crystal	space group	system	method	remark	result
amorphous indium gallium zinc oxide with an atomic ratio of In:Ga:Zn = 3:2:1	-	O atom (bonded to 3 In and 1 Ga; 2.76 Å from the defect) at an O vacancy holding two H (charge 0; as two H on metals; the missing O was bonded to 1 In, 1 Ga and 1 Zn; nearest metals Ga at 1.8 Å, Zn at 1.9 Å, In at 2.2 Å, Ga at 3.2 Å and Ga at 3.5 Å)	r2SCAN	not checked against measurements; a learned potential made the glass; with the core hole its sign may differ	O 1s XPS binding energy shift (initial-state approximation) referenced to the mean of all O sites in the defect-free film 0.11 eV; initial-state oxygen 1s core-electron binding energy minus that of the same atom without the defect -0.14 eV
amorphous indium gallium zinc oxide with an atomic ratio of In:Ga:Zn = 1:4:1	-	Ga atom (bonded to 5 O at 1.91 to 1.99 Å), pristine, quenched model 7	r2SCAN with semicore states	such values missed their lab check; a learned potential made the glass	⁷¹Ga quadrupolar coupling constant C_Q 18.0 MHz
gas-phase protolysis Ni(EtCp)2 + HCOOH → Ni(EtCp)(HCOO) + EtCpH	-	EtCpH: 1-ethylcyclopentadiene	PBE0-D3(BJ)//ωB97X-D3(BJ)	the same calculation in ωB97M-V missed its lab check on activation energies	transition-state enthalpy relative to the separated reactants at 298 K for the triplet pathway 47.8 kJ/mol
Sn-doped tetragonal Hf0.5Zr0.5O2 (P42/nmc) with 6.25% of the cation sites substituted	-	epitaxially strained to the (111) plane of the polar phase at -2% biaxial strain, in its own lowest-energy orientation, single Hf15Zr15Sn2O64 SQS	r2SCAN+rVV10	the tetragonal cell is distorted, and is tetragonal only on average	effective coordination number around O 3.2; mean bond length of oxygen atoms 2.125 Å
silicon-rich hydrogenated amorphous silicon nitride (SiN:H) with 13% H (modelled as Si52N56H16)	-	one HF molecule, at one cell's lowest site, centred 2.36 Å from the nearest atom of the undisturbed glass, closest contact H to N 1.64 Å, at rest	r2SCAN+rVV10	the glass is a bond-switching model; for the intact gas, which may also react with the glass	net Bader charge on the molecule -0.09 e; separation of the bonded atoms in the molecule 0.980 Å; maximum displacement d_max of any glass atom 0.14 Å; E_strain (glass) 0.08 eV
*N2H4 → *NH2NH + *H on Rh(111) predosed with fluorine to 11.9 atoms nm⁻²	-	slab area 1.01 × 10⁻¹⁴ cm² per cell	harmonic transition-state theory on r2SCAN+rVV10//rev-vdW-DF2	the same calculation in rev-vdW-DF2 missed its lab check on clean surfaces' barriers; a lower path, on which other bonds change too, may exist; any barrier to entering the layer is left out; the slab's lower magnetic state isn't used	log10 of the unblocked reaction probability per gas-surface encounter at 300 °C (no blocking by the layer) 0.0
splitting of Rh(PF3)* into Rh* and PF3* on Al/Rh-terminated RhAl(110) precovered by 4.0 Al(CH3) per square nanometre	-	slab area 1.01 × 10⁻¹⁴ cm² per cell	optB88-vdW//rev-vdW-DF2	this method puts whole depositions too far uphill	energy change of the surface reaction, each species adsorbed on its own -0.23 eV
a rearranged form of amorphous Ta2O5 with OH, after adsorbing 4.7 HCl per nm²	-	1.27 nm² cell	r2SCAN+rVV10	a rebuilt layer, which a real surface needn't reach; one patch of a glass that a learned potential made; the starting surface has a lower form	broken back-bond count per simulation cell 1
amorphous sp²-BN	-	reaction B-N + H2S → B-SH + H-N of one molecule with one B-N bond, at one 1.48 Å bond picked for a low transition state and for a low product, with the attacked B bonded to 3 N, and the leaving N to 3 B at angles of 102° and 143° to the bond, with the molecule beside it, before it reacts	r2SCAN+rVV10	the glass is a bond-switching model	B–N distance (attacked atom to leaving atom) 1.48 Å; distance between the attacked B and the S of the molecule 3.94 Å; S–H distance (S from the molecule, H the transferred atom) 1.34 Å; r(leaving N···transferred H) 5.06 Å
ordered Ga0.25Al0.75P	P-43m, no. 215	point defect Pt_Ga, alloy with ordered site occupancies	DD-RSH-CAM	-	shortest Pt–P bond length, q = +2 2.31 Å; displacement of Pt from the lattice site in charge state +2 0.06 Å; shortest Pt–P bond length, q = +1 2.32 Å; displacement of Pt from the lattice site in charge state +1 0.14 Å; shortest Pt–P bond length, q = 0 2.36 Å; displacement of Pt from the lattice site in charge state 0 0.01 Å
fluorinated wurtzite ZnO(10-10), with 11.9 F per nm²	-	F atom (in FXe; bonded to Xe) of reacted XeF2 (split into FXe (on O) and F (on Zn)), coverage 0.75 per nm²	HSE06 ΔSCF on r2SCAN+rVV10 geometries	its lab check passed, but had no case like this; the surface is metastable, as it has a lower form; other products may be lower; less sure, as electrons probably drifted into a level that the hole pulls down	F 1s core-level binding energy (CLBE, from the surface's pre-adsorption vacuum level, aligned to one measured peak) 690.12 eV
TiAlN2	I4_1/amd, no. 141	I bound to the Al vacancy	r2SCAN+rVV10 on rescaled r2SCAN geometries	not checked against measurements; the small cell strains the interstitial, raising its energy; the lone vacancy reconstructs, with one Ti atom moved from its own site to a site of Al	log₁₀(N_vac/N_host) for a trapped I fraction of 0.5 at T = 100 °C -57.0; log₁₀(N_vac/N_host) for a trapped I fraction of 0.5 at T = 400 °C -31.6; log₁₀(N_vac/N_host) for a trapped I fraction of 0.5 at T = 800 °C -19.8
OH⁻ attack on the Si-O bond of Si(OH)3-OH in water	-	without additional explicit water molecules, etchant 1 mol L⁻¹, associative route	PBE0-D3(BJ)/SMD//B3LYP-D4	this method missed its lab check; with so few waters the barrier may be far off	Gibbs free energy barrier at 25 °C (largest rise from the reactants or any preceding minimum) 60.6 kJ/mol; log₁₀(k_TST/s⁻¹) per bond (25 °C, [etchant] = 1 M) 2.2
4H-SiC	P63mc	N on C's site next to interstitial N, 4H polytype, charge +1, Cs symmetry, local vibrational mode: the 2nd highest of 5	r2SCAN	-	¹⁴N → ¹⁵N isotope shift of the harmonic frequency with both defect N atoms substituted -27.2 cm^-1; harmonic frequency shift on substituting ³⁰Si for ²⁸Si at a neighboring site 1.67 Å from the defect N atom -5.2 cm^-1
cobalt impurity at a Σ13 (510)/[001] symmetric tilt grain boundary in face-centered cubic copper	-	substituted for Cu, areal solute concentration 1.02 atoms/nm²	r2SCAN	-	net Bader charge of the Co solute atom 0.32 e; magnetic moment of the Co solute 2.00 Bohr magnetons
the reaction Ni(CO)4* → Ni(CO)3* + CO* on Ni/Si-terminated NiSi(111) precovered with 7.8 Ni per nm²	-	1.16 nm² cell	rev-vdW-DF2	the saddle is mainly another motion than the bond's breaking	stretched Ni-C bond length in the TS geometry (bond breaking) 2.01 Å; absolute value of the transition-state imaginary frequency, frozen slab 28 cm^-1; net Bader charge of the adsorbate at the transition state -0.65 e; zero-point energy correction to the forward activation energy -0.01 eV
gaseous MgC8H18, the monomer of Mg2(tBu)4	-	from the crystal with space group P21/c, 4 formula units per primitive cell	rev-vdW-DF2	-	permanent electric dipole moment (μ) 0.00 D
amorphous Si40C44H60 (SiC:H, [H] = 42 at.%)	-	reaction Si-H + HBr → Si-Br + H2 of one molecule with one Si-H bond, one site selected as typical, initial bond length 1.48 Å, attacked Si linked to 1 H and 3 C, leaving-group H to 1 Si	r2SCAN+rVV10	barely checked against measurements; the glass is a bond-switching model; probably about 0.2 eV too low, to judge by coupled cluster on molecules	relative TS energy ΔETS (w.r.t. the gas-phase reactant and guest-free glass) 1.72 eV; E_act with respect to the molecule's most favorable state next to the bond 1.18 eV
amorphous In-Zn oxide (In:Zn = 1:5)	-	interstitial H (charge 0; as H on metal; nearest metals Zn at 1.7 Å, Zn at 2.2 Å, Zn at 2.6 Å, In at 2.6 Å and Zn at 2.6 Å)	HSE06	not checked against measurements; a learned potential made the glass	energy relative to the mean of the two neighbouring charge states, positive if this form is never stable, counting only the hydride at -1 2.44 eV
pristine platinum (111) substrate	-	F atom (bonded to Pt of the surface; one of 2 alike) of reacted F2 (split into 2 × F (on Pt)), θ = 0.94 nm⁻²	r2SCAN ΔSCF on r2SCAN+rVV10 geometries	its lab check passed, but had no case like this; other products may be lower	F 1s core-level binding energy relative to EF (calibrated against one experimental peak) 681.26 eV
GaN	P6_3mc, no. 186	(10-10) cleavage through a layer of interstitial O, WZ phase, O coverage of the plane 1.51 nm⁻² = 1 per 4 primitive surface cells, cell charge q = 0, interlayer distance at the cut 1.84 Å, both surfaces Ga–N terminated	r2SCAN+rVV10 on r2SCAN geometries	not checked against measurements	change in rigid work of separation per O atom relative to the pure crystal -1.51 eV; σ_max of the rigid traction–separation curve (estimated at the r²SCAN peak position) 36.3 GPa; relative change in cohesive strength vs. the pure crystal (estimated at the r2SCAN peak-stress separation) -5.8 %
NbSi2	P6_222, no. 180	point defect Be_Nb, element-rich limits at μi = μi(pure element) or where a vacancy formation energy reaches zero, other compounds neglected	r2SCAN	not checked against measurements	dissolution energy of Be from bulk Be (Nb-rich) 3.97 eV; dissolution energy of Be from bulk Be (Si-rich) 2.37 eV
gaseous BCl(NH2)	-	name: amidochloroboron	binary-encounter-Bethe (BEB) theory on G0W0 levels//ωB97X-D3(BJ)	not checked against measurements	total cross section for ionization by electron impact at 10 eV 0.158 Å²; total cross section for ionization by electron impact at 12 eV 0.429 Å²; total cross section for ionization by electron impact at 15 eV 1.38 Å²; total cross section for ionization by electron impact at 20 eV 3.17 Å²; total cross section for ionization by electron impact at 30 eV 5.71 Å²; total cross section for ionization by electron impact at 50 eV 7.74 Å²
SiO2(101) (α-cristobalite, 4.9 single silanols/nm²)	-	band of the symmetric Mo-Cl stretch of Cl bonded to Mo (one mode per cell) at the reacting site before the step O-MoCl4* + H2S → O-MoCl3(SH)* + HCl (earlier: MoCl5 binds at O-H and loses Cl as HCl), computational cell 1.6 nm² in area	r2SCAN+rVV10	such values missed their lab check in r2SCAN+rVV10	ν̃_harm 401 cm^-1; harmonic vibrational frequency upon H-to-D isotopic substitution 402 cm^-1